Relaxed structures from a DFT study of H on N's site at the threading mixed (a+c) dislocation in AlN (P63mc)

They can include metastable forms and reference structures, such as a clean host or a free molecule. Learned potentials proposed many of the starting structures, and made any amorphous part.

The defect in the dipole's cell (Al336HN335, charge +2), relaxed in r2SCAN:
672
Lattice="18.421 -18.8895 1.8583 18.7425 18.8895 -2.6399 0 0 9.9566" pbc="T T T"
N 22.891 11.657 -1.548
Al 27.478 7.243 -1.422
N 16.701 11.746 -1.444
N 19.831 11.694 -1.417
Al 25.933 9.86 -1.279
N 21.567 14.375 -1.273
N 15.341 14.51 -1.307
N 18.502 14.408 -1.226
Al 26.06 4.586 -1.055
Al 24.429 7.212 -1.089
Al 13.516 9.877 -1.141
Al 15.117 7.183 -0.995
Al 22.874 9.873 -1.003
Al 24.461 12.524 -1.024
N 20.398 17.098 -0.955
Al 18.262 7.207 -0.883
Al 21.367 7.2 -0.914
Al 16.663 9.909 -0.928
Al 19.792 9.889 -0.886
Al 15.159 12.651 -0.883
N 17.321 17.159 -0.917
Al 27.896 2.043 -0.769
Al 16.837 4.506 -0.8
Al 19.958 4.515 -0.774
Al 23.033 4.521 -0.849
Al 18.316 12.589 -0.772
Al 21.413 12.568 -0.817
Al 24.844 1.859 -0.683
Al 34.504 1 -0.615
Al 31.421 1.247 -0.629
Al 18.682 1.815 -0.585
Al 21.767 1.819 -0.611
Al 20.105 15.285 -0.555
Al 29.563 -0.457 -0.495
Al 17.071 15.341 -0.544
Al 26.621 -0.769 -0.401
N 31.864 4.677 -0.322
Al 18.937 18.022 -0.24
Al 9.443 0.449 -0.069
Al 33.411 3.715 -0.088
Al 28.411 -3.343 -0.039
N 7.097 4.414 -0.012
Al 6.556 0.778 0.061
Al 3.502 0.87 0.075
Al 13.177 -3.684 0.225
N 28.96 4.663 0.309
N 8.835 7.101 0.301
Al 5.432 3.537 0.394
N 10.372 4.27 0.476
N 27.426 7.26 0.458
N 10.404 9.922 0.453
N 8.714 -4.666 0.623
Al 8.621 3.426 0.604
N 25.889 9.887 0.605
Al 30.32 -6.522 0.651
Al 11.763 -6.371 0.697
Al 30.532 3.929 0.706
Al 7.19 6.201 0.702
N 11.964 7.117 0.655
N 7.167 -7.273 0.783
N 26.046 4.563 0.825
N 24.407 7.214 0.798
N 13.521 9.945 0.773
Al 29.004 6.422 0.871
N 15.126 7.19 0.917
N 22.845 9.891 0.888
N 24.406 12.565 0.863
Al 10.251 -9.016 0.964
Al 10.27 -3.874 0.986
N 32.695 -1.502 0.986
N 13.679 4.41 0.963
N 23.044 4.506 1.043
Al 10.359 6.113 1.043
N 18.268 7.207 1.02
N 21.362 7.2 0.982
Al 27.464 9.017 1.029
N 16.662 9.922 0.979
N 19.776 9.904 1.013
N 15.161 12.676 1.021
N 27.956 1.962 1.114
N 16.856 4.492 1.108
N 19.975 4.503 1.126
N 18.286 12.621 1.13
N 21.369 12.599 1.08
Al 8.741 -6.413 1.193
N 5.821 -4.575 1.164
N 24.885 1.82 1.217
Al 11.934 8.957 1.204
N 34.529 1.065 1.292
N 31.465 1.368 1.265
N 12.505 1.608 1.327
N 15.61 1.76 1.31
N 18.707 1.798 1.317
N 21.798 1.799 1.29
Al 25.974 6.352 1.298
N 20.023 15.321 1.344
Al 32.71 -3.217 1.444
N 29.572 -0.511 1.366
Al 27.609 3.753 1.379
Al 13.557 6.247 1.421
Al 24.405 8.988 1.365
Al 13.55 11.754 1.403
N 16.927 15.354 1.35
N 7.795 -1.968 1.498
N 20.528 -0.91 1.522
N 23.612 -0.902 1.502
N 26.682 -0.842 1.491
Al 12.165 3.431 1.541
Al 22.926 6.305 1.538
Al 15.085 9.005 1.475
Al 22.912 11.652 1.541
N 4.73 -1.835 1.611
N 11.323 -1.332 1.629
N 14.356 -0.998 1.628
N 17.442 -0.921 1.561
Al 24.612 3.633 1.633
Al 16.719 6.305 1.6
Al 19.841 6.306 1.633
Al 18.228 9.003 1.591
Al 21.334 8.986 1.555
Al 16.712 11.708 1.624
N 22.325 -14.387 1.716
N 19.208 -14.337 1.734
Al 7.385 -3.749 1.724
N 19.243 -3.616 1.744
N 22.345 -3.618 1.72
Al 34.334 -0.73 1.675
Al 15.325 3.575 1.716
Al 21.55 3.608 1.746
Al 19.838 11.68 1.664
N 18.867 18.053 1.655
N 25.486 -3.59 1.775
N 28.727 -3.487 1.843
Al 31.317 -0.469 1.811
N 9.416 0.483 1.793
Al 18.453 3.608 1.772
N 33.384 3.793 1.782
Al 15.338 14.42 1.826
Al 21.554 14.354 1.814
N 16.15 -14.27 1.889
N 20.931 -11.685 1.871
N 24.08 -11.735 1.93
N 22.548 -9.019 1.928
N 20.937 -6.317 1.865
N 24.063 -6.319 1.899
N 16.173 -3.637 1.855
N 6.565 0.819 1.95
Al 23.379 0.919 1.927
Al 26.493 1.005 1.872
Al 29.621 1.48 1.944
Al 18.476 14.383 1.864
Al 18.85 -17.972 1.969
N 17.832 -11.644 1.969
N 19.427 -8.992 1.952
N 17.84 -6.31 1.951
Al 4.404 -3.644 1.986
Al 14.131 0.829 2.006
N 3.519 0.898 1.973
Al 17.201 0.893 1.985
Al 20.286 0.904 1.966
N 16.338 -8.981 2.121
N 25.693 -9.025 2.05
N 27.215 -6.261 2.073
N 13.15 -3.76 2.092
Al 33.058 2.017 2.058
Al 20.381 17.074 2.125
Al 20.734 -15.293 2.223
N 14.763 -11.608 2.236
N 14.775 -6.343 2.174
Al 19.017 -1.804 2.199
Al 22.101 -1.799 2.171
Al 25.195 -1.755 2.177
Al 28.322 -1.617 2.166
Al 11.176 0.518 2.176
Al 17.313 17.129 2.164
Al 17.666 -15.248 2.305
Al 15.949 -1.827 2.275
Al 9.493 -1.499 2.335
Al 6.352 -1.018 2.283
Al 3.258 -0.922 2.349
N 5.456 3.574 2.301
Al 22.471 -12.617 2.426
N 13.262 -8.972 2.436
Al 17.737 -4.508 2.443
Al 20.809 -4.507 2.365
Al 23.926 -4.496 2.383
Al 12.903 -1.971 2.389
Al 19.372 -12.576 2.452
Al 20.977 -9.902 2.507
Al 19.399 -7.199 2.515
Al 22.497 -7.212 2.483
N 30.406 -6.135 2.46
Al 27.124 -4.409 2.496
N 8.643 3.439 2.498
N 30.398 3.685 2.471
Al 16.315 -12.53 2.638
Al 17.896 -9.876 2.612
Al 24.096 -9.933 2.551
Al 25.627 -7.197 2.587
N 11.71 -6.34 2.576
Al 14.716 -4.553 2.643
N 7.222 6.224 2.61
N 11.72 -11.594 2.652
Al 16.34 -7.202 2.682
Al 8.199 1.591 2.654
Al 5.12 1.744 2.665
Al 2.044 1.808 2.675
Al 27.229 -9.959 2.751
N 10.199 -8.993 2.845
N 10.14 -3.655 2.757
Al 31.949 4.605 2.794
N 28.952 6.366 2.75
Al 14.835 -9.851 2.868
Al 28.743 -7.14 2.888
N 27.418 8.985 2.912
Al 13.291 -12.473 3.023
Al 13.291 -7.205 2.998
N 10.416 6.123 2.965
N 8.683 -6.359 3.071
Al 11.7 -4.551 3.091
Al 30.472 -4.306 3.089
Al 7.101 4.371 3.052
N 11.969 8.959 3.118
N 32.245 -3.426 3.155
N 27.518 3.665 3.246
N 25.925 6.313 3.184
Al 11.783 -9.847 3.252
N 13.583 6.242 3.331
N 24.366 8.969 3.253
N 13.538 11.789 3.306
Al 10.259 -7.244 3.439
N 12.141 3.449 3.432
Al 29.073 4.629 3.424
N 22.886 6.28 3.432
Al 8.801 7.075 3.362
N 15.091 9.02 3.384
N 22.889 11.659 3.431
N 24.551 3.588 3.524
N 16.71 6.3 3.505
N 19.814 6.293 3.533
N 18.217 9.012 3.494
N 21.31 8.983 3.45
Al 10.365 9.885 3.522
N 16.703 11.743 3.532
N 7.279 -3.662 3.59
N 34.251 -0.754 3.56
N 15.301 3.56 3.622
N 21.503 3.577 3.644
Al 10.412 4.284 3.559
Al 27.477 7.244 3.557
N 19.827 11.698 3.563
Al 8.834 -4.623 3.742
N 31.309 -0.54 3.677
N 18.419 3.586 3.675
Al 11.943 7.109 3.716
Al 25.932 9.86 3.699
N 21.558 14.377 3.708
N 15.333 14.495 3.713
N 23.334 0.878 3.828
N 26.446 0.947 3.774
N 29.56 1.334 3.829
Al 13.493 9.921 3.842
N 18.475 14.418 3.764
N 18.866 -17.944 3.87
Al 7.216 -7.254 3.881
N 4.324 -3.597 3.877
N 14.104 0.796 3.901
N 17.165 0.862 3.884
N 20.244 0.871 3.867
N 33.036 2.05 3.939
Al 26.061 4.584 3.924
Al 24.429 7.212 3.89
Al 13.655 4.444 4.024
Al 15.111 7.191 3.983
Al 22.873 9.874 3.975
Al 24.459 12.524 3.955
N 20.392 17.098 4.025
N 20.75 -15.266 4.125
N 18.979 -1.838 4.097
N 22.067 -1.833 4.071
N 25.165 -1.8 4.075
N 28.271 -1.71 4.062
Al 32.667 -1.607 4.088
N 11.155 0.551 4.051
Al 23.034 4.52 4.128
Al 18.261 7.208 4.096
Al 21.366 7.2 4.064
Al 16.659 9.91 4.051
Al 19.789 9.891 4.092
Al 15.147 12.635 4.099
N 17.312 17.151 4.063
N 17.67 -15.215 4.2
N 15.908 -1.866 4.171
N 9.432 -1.386 4.237
N 6.287 -0.962 4.186
N 3.191 -0.877 4.248
Al 27.9 2.035 4.214
Al 16.836 4.508 4.178
Al 19.958 4.515 4.204
Al 18.308 12.594 4.209
Al 21.409 12.57 4.163
N 19.371 -12.557 4.348
N 22.485 -12.593 4.328
Al 5.836 -4.597 4.263
N 17.696 -4.536 4.337
N 20.782 -4.53 4.264
N 23.911 -4.521 4.287
N 12.882 -2.025 4.267
Al 24.85 1.852 4.294
N 20.975 -9.893 4.406
N 19.377 -7.208 4.411
N 22.495 -7.219 4.387
N 27.103 -4.443 4.414
Al 34.513 1.006 4.376
Al 31.422 1.243 4.357
Al 12.506 1.669 4.398
Al 15.593 1.787 4.384
Al 18.682 1.815 4.393
Al 21.77 1.818 4.367
Al 16.995 15.337 4.441
Al 20.085 15.287 4.424
N 16.296 -12.508 4.524
N 17.875 -9.87 4.504
N 24.113 -9.924 4.458
N 25.653 -7.206 4.498
N 14.655 -4.589 4.527
Al 29.576 -0.485 4.476
N 8.146 1.658 4.545
Al 17.398 -17.015 4.599
N 16.297 -7.217 4.571
Al 7.744 -2.044 4.598
Al 17.423 -0.898 4.638
Al 20.501 -0.891 4.599
Al 23.581 -0.876 4.581
Al 26.655 -0.802 4.564
N 1.992 1.846 4.573
N 5.074 1.791 4.563
N 27.269 -9.959 4.663
Al 4.703 -1.867 4.691
Al 11.295 -1.214 4.726
Al 14.341 -0.957 4.705
N 31.867 4.683 4.657
Al 18.922 18.016 4.737
Al 19.251 -14.363 4.817
Al 22.348 -14.415 4.791
N 14.794 -9.862 4.754
N 28.814 -7.155 4.778
Al 19.225 -3.598 4.822
Al 22.312 -3.598 4.792
Al 25.431 -3.559 4.831
N 13.239 -12.507 4.901
Al 20.945 -11.696 4.95
N 13.234 -7.235 4.882
Al 20.924 -6.304 4.943
Al 16.17 -3.61 4.94
Al 9.444 0.449 4.909
Al 33.411 3.718 4.89
Al 16.213 -14.298 4.982
Al 24.071 -11.751 4.999
Al 19.436 -8.988 5.033
Al 22.537 -9.017 5.002
Al 17.843 -6.296 5.035
Al 24.034 -6.305 4.974
N 11.615 -4.632 4.959
N 30.294 -4.337 4.952
Al 28.594 -3.446 5.043
Al 6.558 0.778 5.039
N 7.097 4.413 4.966
Al 17.868 -11.654 5.056
N 11.735 -9.875 5.133
Al 25.664 -9.032 5.117
Al 27.166 -6.246 5.144
Al 3.504 0.87 5.054
Al 16.364 -8.977 5.21
Al 13.177 -3.684 5.203
Al 14.816 -11.628 5.329
N 10.199 -7.277 5.318
Al 14.795 -6.321 5.268
N 28.955 4.669 5.285
N 8.832 7.097 5.279
Al 5.432 3.536 5.372
N 27.424 7.263 5.436
N 10.394 9.911 5.438
Al 13.306 -8.981 5.531
Al 30.328 -6.168 5.509
N 10.373 4.269 5.455
N 8.713 -4.665 5.602
Al 8.622 3.425 5.582
N 11.963 7.116 5.634
N 25.888 9.888 5.584
Al 11.762 -6.37 5.675
Al 30.529 3.945 5.68
Al 7.19 6.199 5.679
Al 11.779 -11.618 5.752
N 7.166 -7.273 5.761
N 26.045 4.564 5.803
Al 29.002 6.427 5.85
N 24.406 7.215 5.776
N 13.508 9.952 5.758
N 24.404 12.565 5.842
Al 10.25 -9.016 5.942
N 13.679 4.41 5.941
N 15.123 7.193 5.895
N 22.844 9.892 5.867
Al 10.269 -3.874 5.965
N 32.661 -1.585 5.981
N 23.042 4.508 6.021
Al 10.358 6.112 6.019
N 18.266 7.209 5.999
N 21.361 7.201 5.96
Al 27.463 9.019 6.008
N 16.659 9.927 5.958
N 19.774 9.906 5.991
N 15.138 12.668 6.003
N 5.818 -4.574 6.143
N 27.955 1.964 6.095
N 16.855 4.494 6.086
N 19.974 4.504 6.104
N 18.277 12.619 6.11
N 21.366 12.599 6.059
Al 8.74 -6.413 6.171
Al 32.339 -3.379 6.213
N 31.465 1.341 6.249
N 24.878 1.825 6.193
Al 11.929 8.958 6.174
N 29.557 -0.527 6.342
N 34.52 1.034 6.277
N 12.505 1.609 6.305
N 15.61 1.76 6.288
N 18.706 1.798 6.295
N 21.795 1.8 6.268
Al 25.973 6.354 6.276
Al 24.404 8.989 6.343
Al 13.496 11.784 6.33
N 20.01 15.32 6.322
N 16.887 15.351 6.337
Al 27.608 3.756 6.357
Al 13.556 6.248 6.398
Al 15.079 9.013 6.441
N 17.342 -16.989 6.494
N 7.794 -1.968 6.476
N 17.44 -0.921 6.538
N 20.524 -0.909 6.499
N 23.602 -0.898 6.48
N 26.658 -0.829 6.458
Al 12.164 3.432 6.519
Al 22.925 6.306 6.516
Al 21.332 8.987 6.532
Al 22.91 11.653 6.52
N 4.727 -1.835 6.59
N 11.323 -1.331 6.608
N 14.355 -0.998 6.607
Al 34.293 -0.781 6.647
Al 24.609 3.636 6.61
Al 16.717 6.307 6.577
Al 19.84 6.307 6.611
Al 18.225 9.006 6.568
Al 16.695 11.717 6.602
Al 19.832 11.682 6.641
N 18.854 18.05 6.634
N 22.325 -14.387 6.695
N 19.209 -14.336 6.713
Al 7.382 -3.749 6.703
N 19.24 -3.615 6.721
N 22.334 -3.617 6.695
N 25.451 -3.588 6.74
Al 15.324 3.576 6.693
Al 18.452 3.609 6.75
Al 21.548 3.61 6.724
Al 15.236 14.446 6.725
N 20.931 -11.685 6.85
N 20.935 -6.317 6.843
N 16.172 -3.636 6.833
Al 31.306 -0.5 6.787
N 9.416 0.483 6.771
Al 26.482 1.012 6.842
N 33.385 3.782 6.758
Al 18.45 14.386 6.827
Al 21.547 14.355 6.79
Al 18.855 -17.971 6.95
N 16.151 -14.268 6.868
N 24.079 -11.737 6.908
N 17.833 -11.644 6.947
N 19.427 -8.992 6.93
N 22.546 -9.02 6.906
N 17.839 -6.31 6.929
N 24.058 -6.32 6.88
N 28.592 -3.45 6.946
N 6.564 0.819 6.928
Al 20.284 0.905 6.944
Al 23.374 0.922 6.904
Al 29.623 1.475 6.916
N 25.689 -9.029 7.027
Al 4.399 -3.643 6.965
Al 14.131 0.829 6.984
N 3.517 0.897 6.952
Al 17.2 0.894 6.963
Al 33.056 2.003 7.031
N 16.338 -8.98 7.099
N 27.199 -6.26 7.054
N 13.15 -3.76 7.07
Al 22.093 -1.798 7.147
Al 25.178 -1.753 7.146
Al 28.264 -1.581 7.145
Al 17.293 17.124 7.13
Al 20.372 17.074 7.1
Al 20.735 -15.292 7.202
N 14.764 -11.607 7.214
N 14.774 -6.342 7.152
Al 19.015 -1.804 7.177
Al 11.175 0.518 7.155
Al 17.668 -15.246 7.286
Al 20.802 -4.507 7.343
Al 15.948 -1.827 7.253
Al 9.493 -1.499 7.313
Al 6.35 -1.018 7.262
Al 3.253 -0.922 7.328
N 5.455 3.573 7.279
Al 19.372 -12.576 7.43
Al 22.47 -12.618 7.404
N 13.262 -8.971 7.414
N 30.354 -6.13 7.441
Al 17.735 -4.507 7.421
Al 23.905 -4.496 7.355
Al 12.902 -1.97 7.367
N 30.4 3.683 7.44
Al 20.976 -9.902 7.485
Al 24.093 -9.935 7.528
Al 19.398 -7.2 7.493
Al 22.493 -7.214 7.462
Al 27.03 -4.417 7.474
N 8.642 3.439 7.476
Al 16.316 -12.528 7.616
N 11.719 -11.593 7.631
Al 17.896 -9.876 7.59
Al 25.622 -7.204 7.563
N 11.71 -6.34 7.554
Al 14.715 -4.553 7.622
Al 8.199 1.59 7.632
Al 5.118 1.743 7.643
N 7.219 6.221 7.588
Al 27.227 -9.963 7.721
Al 16.339 -7.202 7.661
Al 30.202 -4.255 7.734
N 10.14 -3.655 7.736
Al 2.041 1.806 7.653
N 28.953 6.364 7.729
Al 14.835 -9.85 7.847
N 10.199 -8.992 7.823
Al 28.76 -7.141 7.811
Al 31.952 4.598 7.771
N 10.414 6.122 7.943
N 27.419 8.985 7.891
Al 13.292 -12.468 8.002
Al 13.291 -7.205 7.977
N 8.683 -6.358 8.05
Al 7.099 4.369 8.03
Al 11.7 -4.551 8.07
N 32.044 -3.497 8.066
N 11.966 8.956 8.097
Al 11.783 -9.846 8.231
N 27.519 3.672 8.224
N 25.925 6.315 8.162
N 24.367 8.969 8.231
N 13.583 6.241 8.309
Al 8.796 7.067 8.341
N 13.552 11.769 8.262
Al 10.258 -7.243 8.417
N 12.14 3.448 8.409
Al 29.078 4.627 8.403
N 22.886 6.281 8.411
N 15.104 9.008 8.355
N 21.311 8.982 8.428
N 34.222 -0.772 8.533
N 24.55 3.592 8.502
Al 10.41 4.281 8.537
N 16.713 6.296 8.482
N 19.815 6.293 8.511
N 18.219 9.012 8.472
Al 10.341 9.845 8.497
N 7.277 -3.662 8.568
N 15.301 3.56 8.6
N 21.503 3.578 8.623
Al 8.833 -4.622 8.72
N 31.286 -0.542 8.66
N 26.436 0.961 8.747
N 18.419 3.585 8.653
Al 11.942 7.1 8.695
N 18.863 -17.948 8.849
N 20.243 0.871 8.845
N 23.331 0.881 8.806
N 29.557 1.348 8.803
Al 7.215 -7.253 8.859
N 4.319 -3.597 8.856
N 14.103 0.796 8.879
N 17.165 0.862 8.862
N 33.034 2.048 8.912
N 22.06 -1.833 9.049
N 28.229 -1.641 9.042
Al 32.627 -1.639 9.03
N 11.154 0.551 9.03
Al 13.655 4.442 9.002
N 20.749 -15.268 9.104
N 15.907 -1.866 9.149
N 18.976 -1.838 9.076
N 25.154 -1.795 9.052
N 17.668 -15.222 9.18
Al 5.833 -4.596 9.241
N 20.774 -4.531 9.243
N 12.881 -2.025 9.246
N 9.431 -1.385 9.215
N 6.285 -0.962 9.164
N 3.186 -0.877 9.227
N 19.369 -12.559 9.326
N 22.483 -12.594 9.306
N 17.693 -4.537 9.315
N 23.889 -4.522 9.263
N 20.973 -9.895 9.384
N 24.109 -9.927 9.436
N 19.375 -7.21 9.389
N 22.491 -7.221 9.365
N 27.021 -4.451 9.385
H 29.823 -4.199 9.417
Al 12.505 1.669 9.377
Al 15.592 1.786 9.363
N 16.296 -12.511 9.502
N 17.874 -9.872 9.482
N 16.297 -7.218 9.549
N 25.647 -7.212 9.477
N 14.654 -4.589 9.506
N 8.145 1.659 9.523
N 5.072 1.791 9.541
Al 17.39 -17.027 9.575
N 27.256 -9.97 9.639
Al 7.743 -2.043 9.576
Al 17.421 -0.898 9.617
Al 20.497 -0.89 9.578
Al 23.571 -0.873 9.56
N 1.989 1.845 9.552
N 14.794 -9.864 9.733
N 28.801 -7.167 9.746
Al 4.7 -1.867 9.668
Al 11.294 -1.214 9.704
Al 14.341 -0.957 9.683
Al 19.248 -14.366 9.795
Al 22.347 -14.416 9.769
Al 19.221 -3.598 9.801
Al 22.299 -3.597 9.773
Al 25.384 -3.554 9.825
N 13.241 -12.511 9.88
Al 20.943 -11.698 9.928
N 13.234 -7.235 9.861
Al 20.921 -6.305 9.921
N 11.616 -4.632 9.937
Al 16.169 -3.61 9.918
Al 16.211 -14.304 9.96
Al 24.069 -11.752 9.977
Al 17.867 -11.656 10.034
Al 19.434 -8.989 10.012
Al 22.534 -9.019 9.981
Al 17.842 -6.297 10.013
Al 24.027 -6.307 9.951
N 11.736 -9.877 10.112
Al 25.656 -9.035 10.097
Al 27.147 -6.245 10.125
Al 16.364 -8.978 10.189
Al 14.795 -6.321 10.247
Al 14.816 -11.63 10.308
N 10.2 -7.277 10.296
Al 13.306 -8.982 10.509
Al 11.781 -11.619 10.73
N 17.336 -16.994 11.47
